First-principles data

DFT (r2SCAN) gives Ca2NiSi (R3m) a bulk modulus B_0 of 32 GPa. DFT (r2SCAN) gives Cu2ZrAl (P4/mmm) a bulk modulus B_0 of 119 GPa. DFT (r2SCAN) predicts that thorium oxysulfide (ThOS) (P4/nmm) has a bulk modulus B_0 of 143 GPa. Experiment gives it a bulk modulus of 201 GPa. DFT (r2SCAN) gives Zn2Si3O8 (P4332) a bulk modulus B_0 of 198 GPa. DFT (r2SCAN) gives Cr2S3 (P-31c) a bulk modulus B_0 of 74 GPa. r2SCAN+rVV10 gives HgZn2Se3 (Cc) a bulk modulus B_0 of 63 GPa. DFT (r2SCAN) predicts that gittinsite (CaZrSi2O7) has a bulk modulus B_0 of 147 GPa. r2SCAN+U predicts that Ni11V6O26 (P-1) has a bulk modulus B_0 of 131 GPa.